Calculated properties

1. MgOSc2Zr in P4/mmm: SOGGA11 density of states within about 0.4 eV of the Fermi energy 0.666 states/eV per atom
2. AgCuIn in I4mm, -4.5% (100) biaxial strain, out-of-plane dimension fixed: r2SCAN mean nearest-neighbour (NN) spacing 2.662 Å, minimum first-shell coordination distance d_min of In 2.688 Å, longest In–X distance (X = first-shell neighbor) 3.276 Å
3. CaGeZn in P4/nmm: PBEsol bulk modulus 57 GPa
4. AlBNAs in Amm2: r²SCAN+rVV10 conduction-band effective mass 0.52 m₀